DFT results

Formula & System & Theory & Remark & QTAIM charge of the reacting La atom in the transition state [e] & QTAIM charge of the reacting O atom in the transition state [e] & QTAIM charge of the reacting C atom in the transition state [e] & QTAIM charge of the reacting F atom in the transition state [e] \\
\hline
hexagonal La$_2$O$_3$(0001) with no adsorbates & etch step CH3F(g) → CH3 (on 1 O) + F (on 3 La), with the surface's La-O formed (CH3F breaking its C-F bond), A$_{cell}$ = 1.20 nm² & r2SCAN+rVV10 & charges from the smooth valence density & 2.10 & -1.36 & 0.11 & -0.70 \\